Computed values

At the PBE0-D3(BJ)/SMD//B3LYP-D4 level, the aqueous cleavage of the Si-O bond of Si(C3H7)(OH)2-OSiH3 (a cluster model of a low-k film or a silane's monolayer) by water (helped by H3PO4) (3 additional explicit water molecules, 1 M etchant, associative mechanism) (remark: this method missed its lab check; the change with temperature is unreliable) shows a log10 of the Eyring rate constant per bond (s⁻¹) at 80 °C and 1 M etchant of -2.4 and a log10 of the Eyring rate constant per bond (s⁻¹) at 160 °C and 1 M etchant of -1.5. According to r2SCAN+rVV10, an m-Hf₀.₅Zr₀.₅O₂ (-111) slab in vacuum (P21/c, 5 cation layers) (44 Å² in-plane cell with alternate Hf and Zr layers, 4 O removed and 4 NH substituted at each of the two surfaces) (remark: not checked against measurements; sensitive to the arrangement of H; the k-mesh can miss a band edge) has a χ (from bulk CBM, face with higher E_vac) of 1.14 eV and an electron affinity from the bulk CBM at the surface with the lower vacuum level of 0.71 eV. At the r2SCAN+rVV10 level, the reaction Ru(tmm)(CO)3 → Ru(tmm)(CO)2* + CO* (Ru(tmm)(CO)3 = tricarbonyl(trimethylenemethane)ruthenium) at a full inhibitor layer of trimethoxy(propyl)silane (bound by Si(nPr)(OMe)3 → SiC5H13O2* + CH3O*; 1.3 per nm²) on clean TiSi₂(001) with the C54 structure (simulation cell cross-section 1.57 nm²) (remark: not checked against measurements; the inhibitors move aside, over an unknown barrier; the slab has a lower form; the top may be a constrained point on the way into the layer) shows a transition-state energy relative to the separated reactants of -0.52 eV and a change in transition-state energy on inhibition, inhibited minus uninhibited, most favourable site on each surface of 1.87 eV. According to HSE06-D3(BJ)//r2SCAN+rVV10, the reaction Si2H6(g) → SiH3* + SiH3* (dissociative adsorption; the two halves go to the two atoms of one dimer) at whichever two nearby dimer atoms give the lowest path (bare Si and bare Si) on clean Si-terminated Ge(001)-(2×1) (periodic surface cell, 2.56 nm²) (remark: r2SCAN+rVV10 missed its lab check on barriers; a lower path may exist) has a transition-state energy relative to the adsorbed state of 0.73 eV, a transition-state energy relative to the separated reactants of -0.06 eV, a reverse barrier of 2.67 eV and an overall reaction barrier, maximum energy rise from any state to a subsequent state of 0.73 eV. According to r2SCAN+rVV10, the reaction HBr(g) → HBr(surface, split or whole) on fully dehydroxylated, siloxane-bridged α-quartz SiO₂(0001) following uptake of 1.4 HBr/nm² on the clean surface (1.44 nm^2 surface supercell) (remark: not checked against measurements; a rebuilt layer, which a real surface needn't reach) has a mean energy change of the reaction on going from zero to this coverage of -0.76 eV and an interval-averaged reaction energy (coverage from 0.7/nm² to the current coverage) of -0.76 eV. At the DFT (PBEsol) level, the band of the wag of SiH2 bonded to Si (mixed with the wag of H bonded to two Si; one mode per cell) at the reacting site after the step Si2H6(g) → Si2H5* + H* (at the two atoms of one dimer (bare Si and bare Si)) on (2×1) reconstruction of clean Si(001) (supercell cross-section 2.4 nm²) (remark: not checked against measurements; the product may have lower forms; rough, from few k-points) shows an absolute IR intensity A per cell (E ∥ surface, both directions summed) of 230 km/mol. At the DD-RSH-CAM level, Bi on C's site in C (Fd-3m) (remark: spin-orbit coupling matters here, and is left out; not converged with the cell's size; this method missed its lab check) shows an E(+1/0) - E_VBM of 4.74 eV, an E_CBM - E(+1/0) of 0.82 eV, an E(0/−1) - E_VBM of 5.44 eV and an E_CBM - E(0/−1) of 0.12 eV. According to HSE06 on r2SCAN geometries, an O atom (bonded to 2 In and 2 Zn; 3.99 Å from the defect) at an O vacancy (charge 0; the missing O was bonded to 2 In and 1 Ga; nearest metals In at 1.7 Å, In at 1.9 Å, Ga at 2.3 Å, In at 3.3 Å and In at 3.7 Å) in amorphous indium gallium zinc oxide with an atomic ratio of In:Ga:Zn = 3:1:2 (remark: such values missed their lab check; a learned potential made the glass; it may ionize in a larger cell; the sign means little, as η is near 1) has a ¹⁷O NMR quadrupolar coupling parameter C_Q of -2.08 MHz. According to DFT (r2SCAN), an In atom (neighbours O at 2.05, 2.09, 2.18, 2.24 and 2.25 Å; nearest metal In at 3.13 Å; 2.4 Å from the defect) at an O vacancy (charge +1; the missing O was bonded to 2 In and 1 Ga; nearest metals Ga at 1.7 Å, In at 1.9 Å, In at 2.4 Å, Zn at 3.2 Å and Zn at 3.3 Å) in a-InGaZnO₄ (cooling rate 3 K/ps) (remark: a learned potential made the glass; this form is never the stable one in HSE06) has a local s spin magnetization inside the PAW sphere of -0.001 electrons, a p component of the local spin magnetization in the PAW sphere of -0.001 electrons and a d-orbital spin population in the atom's PAW sphere of 0.001 electrons. At the r2SCAN+rVV10 level, AlEt3 adsorbed on a free monolayer of WSe2 (associative (non-dissociative) adsorption at 0.66 nm⁻²) shows a surface distortion energy of 0.00 eV, an E(adsorbate in adsorbed geometry) − E(relaxed free adsorbate) of 0.06 eV, an interaction term of the adsorption energy, with adsorbate and surface in their deformed geometries of -0.81 eV and an E_ads,nl (nonlocal dispersion part of the adsorption energy) of -0.52 eV. According to r2SCAN+rVV10 with HSE06 band edges + a hydrogenic model with r2SCAN's band mass, a La-for-Ge substitution (La_Ge) in ordered GeSe₀.₇₅S₀.₂₅ (P-1) (an ordered alloy, on the 2i site with 1 S + 2 Se neighbours at a mean 2.53 Å, in the growth that favours it most, with chemical potentials relative to the elements of -5.67 eV for La and 0 eV for Ge) (remark: not converged with the cell's size; not checked against measurements) has a formation energy (charge 0, Fermi level at VBM) of 2.01 eV. According to DFT (r2SCAN), wurtzite AlN co-doped with Mg (25% of cation sites) and Hf (25% of cation sites) (cell and ions relaxed to zero stress, single Al₂₄Mg₁₂Hf₁₂N₄₈ SQS cell) (remark: the same calculation in r2SCAN+rVV10 missed its lab check) has an optical dielectric constant normal to the c-axis of 4.96 and an electronic contribution-only relative permittivity ε∞,33, 3 ∥ c of 5.25.